formula & case & method & remark & result \\
\hline
(CH3)3CN adlayer on the Si-terminated Mo5Si3(110) surface & 1.68 nm² cell & optB88-vdW//rev-vdW-DF2 & not checked against measurements; the surface itself rearranges; at best metastable in rev-vdW-DF2; a forced packing, past saturation & mean energy of formation per adspecies at a surface density of 5.4 nm⁻², relative to CH4(g), NH3(g) and H2(g) 3.29 eV \\
OH-terminated α-cristobalite SiO2(101), 4.9 single SiOH/nm² & reaction O-HfI3* + H2O → O-HfI2(OH)* + HI (co-reactant's ligand exchange; following O-H* + HfI4 → O-HfI3* + HI; the grafted Hf is bonded to one O and one OH of the surface), 1.63 nm² cell & RPBE//r2SCAN+rVV10 & not checked against measurements & adsorption energy before reaction (negative if bound) -0.78 eV; energy of the separated products relative to the separated reactants -0.04 eV; reaction energy to the adsorbed product state, referenced to the separated reactants, before desorption 0.03 eV; desorption energy of the gas-phase product -0.07 eV \\
isolated system of one neutral hydrogen atom and one neutral aluminum atom & lowest electronic state found, the interaction energy over the bare nuclei's repulsion & scalar-relativistic r2SCAN & not checked against measurements & V(r)/[Z₁Z₂e²/(4πε₀r)] at a separation of 0.6 Å 0.106; V(r)/[Z₁Z₂e²/(4πε₀r)] at a separation of 0.7 Å 0.0781; V(r)/[Z₁Z₂e²/(4πε₀r)] at a separation of 0.8 Å 0.0535; V(r)/[Z₁Z₂e²/(4πε₀r)] at a separation of 0.9 Å 0.0330; V(r)/[Z₁Z₂e²/(4πε₀r)] at a separation of 1 Å 0.0166; V(r)/[Z₁Z₂e²/(4πε₀r)] at a separation of 1.1 Å 0.00379 \\
bixbyite Sc2O3 & F(i) & r2SCAN & the guest may have taken a host atom's site; this charge state isn't settled & net atomic charge of F from Bader analysis, defect charge state +3 -0.83 e; net atomic charge of F from Bader analysis, defect charge state +1 -0.83 e \\
the gas-phase dissociative ionization e⁻ + ZrO2 → ZrO⁺ + O + 2 e⁻ & - & CCSD(T)//ωB97X-D3(BJ) & not checked against measurements & thermodynamic threshold energy at 0 K 13.31 eV \\
C2H4/AlN(0001) with NH2 and NH3 on the top-layer Al atoms in a 3:1 ratio & coverage 1.00 per nm², intact & RPBE-D3//r2SCAN+rVV10 & not checked against measurements; the slab has an unscreened polarization field & E_ads (negative for stable adsorption) -0.23 eV \\
gas-phase reaction Al(CH3)3 + cyclo[NHSiH2NHSiH2] → Al(cyclo[NSiH2NHSiH2])(CH3)2 + CH4 & second reactant: a molecular model of a silazane ring of two Si; surface modeled: silicon nitride & ωB97M-V//ωB97X-D3(BJ) & - & Eckart transmission coefficient for the highest-energy transition state at 100 °C 2.5; Eckart transmission coefficient for the highest-energy transition state at 200 °C 1.8; Eckart transmission coefficient for the highest-energy transition state at 300 °C 1.5; Eckart transmission coefficient for the highest-energy transition state at 400 °C 1.4 \\
non-crystalline In–Ga–Zn oxide with [In]:[Ga]:[Zn] = 3:1:2 & O atom (bonded to 2 In and 1 Ga at 1.85 to 2.20 Å), defect-free, quenched sample 3 & HSE06 on r2SCAN geometries & such values missed their lab check; a learned potential made the glass & ¹⁷O quadrupole coupling C_Q (eQV_zz/h) 5.29 MHz \\
reaction CO2* → CO* + O* on Si-terminated CoSi2(111) precovered with 3.6 CO per nm² & 1.12 nm² cell & optB88-vdW//rev-vdW-DF2 & not checked against measurements & energy of reaction with all species adsorbed separately 0.48 eV \\
the aqueous cleavage of the Si-O bond of Si(OSiH3)(OH)2-OSiH3 (a cluster model of SiO2) by water (helped by NH4⁺) & 3 further explicit waters, etchant at 1 mol/L, associative path & PBE0-D3(BJ)/SMD//B3LYP-D4 & this method missed its lab check; in ωB97M-V/SMD it lies below a neighboring minimum, so is no barrier from that side & ΔG of TS1 for Si-O bond formation at 25 °C with respect to the separate reactants 67.8 kJ mol⁻¹; Gibbs free energy of TS3 (H transfer) relative to the separated reactants at 25 °C 78.3 kJ mol⁻¹ \\
SiHI + H⁺ + 2e⁻ channel in the electron ionization of gas-phase SiH2I & - & ωB97M-V//ωB97X-D3(BJ) & not checked against measurements & thermodynamic threshold energy at 0 K 15.84 eV \\
zircon-type HfSiO4 & Vac(Hf), net spin 1 μB at charge +1 and 0 μB at charge 0 & HISS + one-dimensional multiphonon theory with HSE06 coupling & near or past the s-wave limit, so it only shows fast capture; such values missed their lab check badly, and real capture can be far faster & direct MPE hole capture cross section at room temperature (initial charge 0) 3.5e-14 cm² \\
dissociation of adsorbed HF into F* and H* on Ir(111) at a F precoverage of 7.8 nm⁻² & 1.03 nm² cell & harmonic transition-state theory on RPBE//rev-vdW-DF2 & only an estimate, as no saddle converged; may be too fast, as any rise to the separated fragments isn't counted; a reactant or product has no intact minimum & log10 of the reverse rate constant in s⁻¹ at 300 °C, per site at unit coverages 8.2 \\
amorphous In-Ga-Zn oxide (In:Ga:Zn = 4:2:3) & metal with a share of the trapped electrons at an O vacancy (charge 0) & r2SCAN ΔSCF & not checked against measurements; a learned potential made the glass; some sites may ionize in a larger cell; some sites include a lasting rearrangement of the glass & In 3d core-level shift (CLS) averaged over the 7 sites with 5 O as bonded neighbours and referenced to the mean In binding energy in the defect-free film -0.38 eV \\
pseudomorphic Mg/Mo(100) & 3 monolayers & r2SCAN+rVV10 & the slab's magnetism may be an artefact & WF 3.66 eV; shortest adlayer–Mo(substrate) interatomic distance, first adlayer 2.86 Å; abs(μ_spin) per atom (Hirshfeld, top layer) 0.00 Bohr magnetons \\
surface dissociation step SiI2* + * → SiI* + I* on Co/Si-terminated CoSi(100) & - & rev-vdW-DF2 & this method missed its lab check & energy barrier for the surface reaction from the adsorbed initial state 0.17 eV; transition-state energy relative to the gas-phase reactant -3.42 eV \\